Ba3Ti3O8 in C2/m; r2SCAN meta-GGA; ρ: 5.80 g/cm^3; energy above the convex hull of competing phases: 29 meV per atom; cohesive energy per atom: 6.30 eV atom⁻¹; DOS(E_F): 0.19 per eV per atom
TlLaS2 in R-3m, (0001) surface; r2SCAN meta-GGA; E_vac − E_VBM: 4.83 eV
calcium nickel silicide (Ca2NiSi) in R3m, #160; r2SCAN meta-GGA; shear modulus of elasticity: 14 GPa; Young's modulus: 38 GPa
Mn-Fe-Co compound Mn5FeCo6 in Cmmm, #65; r2SCAN meta-GGA; mean atomic volume: 11.6 Å³/atom
lithium barium telluride (Li2BaTe2) in P-3m1, #164, (01-12)-oriented surface; r2SCAN meta-GGA; surface energy per unit area: 0.31 J m⁻²
potassium magnesium sulfide (K2Mg3S4) in P2/c, #13; diffusion Monte Carlo on cohesion (with LDA's fixed nodes, against r²SCAN+rVV10); DMC correction to the cohesive energy: -0.15 eV atom⁻¹
BaCdOSe in P63mc; r2SCAN meta-GGA; E_f: -1.88 eV atom⁻¹
Heusler Cu2MnSn; r2SCAN meta-GGA; magnetic moment: 1.03 μ_B/atom [expt.: saturation moment per atom = 1.03 μB (L21, spontaneous magnetisation at 4.2 or 5 K)]